Computed values

formula, space group, system, theory, result
Hf3PtS2Se6, P2/m, "+1% strain along the [010] axis, no transverse cell relaxation", HSE06+D3, mean nearest-neighbour distance 2.563 Å; minimum first-shell coordination distance d_min of Pt 2.421 Å; distance from Pt to its farthest first-shell neighbor 2.554 Å
PbGeTeO6, P-6c2, keeping the BaGeTeO6 lattice, DFT-r2SCAN, mean nearest-neighbour distance 2.005 Å; average distance from the Pb site to its 6 nearest neighbors 2.667 Å
ordered Hg0.75Cd0.25S0.5Se0.5, R-3m, keeping the Pb3CdS2Se2 lattice, DFT-r2SCAN, mean nearest-neighbour distance 2.958 Å; average distance from the Hg site to its 6 nearest neighbors 3.000 Å
MnS2, R-3m, on the lattice of TiS2, r2SCAN+rVV10, mean nearest-neighbour distance 2.353 Å; average distance from the Mn site to its 6 nearest neighbors 2.353 Å
Hg4Zn3Se2Te5, R3m, under +1.5% shear between [1-100] and [0001], DFT-r2SCAN, mean nearest-neighbour distance 2.658 Å; minimum first-shell coordination distance d_min of Hg 2.650 Å; distance from Hg to its farthest first-shell neighbor 2.833 Å
RbMoO3Cl, P21/m, keeping the RbUO3Cl lattice, DFT-r2SCAN, mean nearest-neighbour distance 2.164 Å; average distance from the Mo site to its 2 nearest neighbors 1.720 Å
MgPd4Ag4 intermetallic, I4/mmm, "+3% biaxial strain parallel to (110), zero out-of-plane strain", DFT-r2SCAN, mean nearest-neighbour distance 2.832 Å; minimum first-shell coordination distance d_min of Ag 2.829 Å; distance from Ag to its farthest first-shell neighbor 2.949 Å
ordered In0.625Al0.375P0.125Sb0.875, Pmm2, keeping the Ga5Al3PSb7 lattice, DFT-r2SCAN, mean nearest-neighbour distance 2.568 Å; average distance from the In site to its 4 nearest neighbors 2.680 Å
PdInSb4 (palladium indium antimonide), P4/mmm, keeping the PdAgSb4 lattice, DFT-r2SCAN, mean nearest-neighbour distance 2.849 Å; average distance from the In site to its 8 nearest neighbors 3.015 Å
SrZnSi, P-6m2, on the lattice of LaZnSi, DFT-PBEsol, mean nearest-neighbour distance 2.688 Å; average distance from the Sr site to its 12 nearest neighbors 3.238 Å
Y3GeS2, C2/c, on the lattice of La3GeS2, DFT-r2SCAN, mean nearest-neighbour distance 2.972 Å; average distance from the Y site to its 6 nearest neighbors 3.016 Å
SrNi3O4 (strontium nickel oxide), Pm-3n, keeping the CaNi3O4 lattice, DFT-r2SCAN, mean nearest-neighbour distance 1.966 Å; average distance from the Sr site to its 8 nearest neighbors 2.342 Å
MnRuCl6 (manganese ruthenium chloride), C2/m, keeping the MnRuBr6 lattice, r2SCAN+rVV10, mean nearest-neighbour distance 2.365 Å; average distance from the Cl site to its 2 nearest neighbors 2.502 Å
LaBi4ScO9 (lanthanum bismuth scandium oxide), Cm, keeping the LaY4ScO9 lattice, DFT-PBEsol, mean nearest-neighbour distance 2.210 Å; mean distance between the Bi site and its first-shell neighbors 2.403 Å
BePbHgSe3 (beryllium lead mercury selenide), Cm, keeping the BeCdHgSe3 lattice, DFT-HSE06, mean nearest-neighbour distance 2.343 Å; average distance from the Pb site to its 4 nearest neighbors 2.861 Å
Si2Te3, P-31m, under +0.75% shear between [1-100] and [11-20], r2SCAN+rVV10, mean nearest-neighbour distance 2.534 Å; minimum first-shell coordination distance d_min of Si 2.286 Å; distance from Si to its farthest first-shell neighbor 2.854 Å